Simulation summary

Formula, Symmetry, Theory, Remark, Result
Al4FeNaO8, "P2/m, No. 10", r²SCAN+U, -, formation energy -2.91 eV/atom
CCu3F2O12Si4, "P-1, No. 2", r²SCAN+U+rVV10, the magnetic order is undecided, net magnetic moment 0.14 μB/atom
TiNiP, Pnma, r²SCAN, -, bulk modulus 205 GPa
Ba4MgMoO12RuSc, "Pmmn, No. 59", r²SCAN+U+rVV10, -, formation energy -2.88 eV/atom
F13H4Mo2N, "P1, No. 1", HSE06, -, calculated band gap 4.89 eV
Ni2O4Zr, "P2/c, No. 13", r²SCAN+U, the magnetic order is undecided, largest atomic moment 1.66 μB; magnetisation 0.12 T; lead of parallel spins over the best other order -88 meV per magnetic atom
FeTi2W13, "R-3m, No. 166", r²SCAN, -, largest atomic moment 2.44 μB; magnetisation 0.08 T; size of the spin polarisation at Fermi level 40 %; lead of parallel spins over the best other order 6 meV per magnetic atom
BeSi2O5, Pnma, r²SCAN, -, formation energy -2.87 eV/atom
Ta2MoC2, P4/mmm, r²SCAN, -, calculated band gap 0.00 eV
Fe3O6Ti, "P1, No. 1", r²SCAN+U, -, volume 10.4 Å³/atom
CoO7Ta2, "C2/m, No. 12", HSE06+D3, the magnetic order is undecided, largest atomic moment 0.85 μB; magnetisation 0.00 T; lead of parallel spins over the best other order 0.0 meV per magnetic atom
Fe5GeZr, "Pmn2_1, No. 31", r²SCAN, -, calculated band gap 0.00 eV